In4GaB3N8 (P3m1) was studied in r²SCAN, where its electron effective mass equals 0.14 m₀.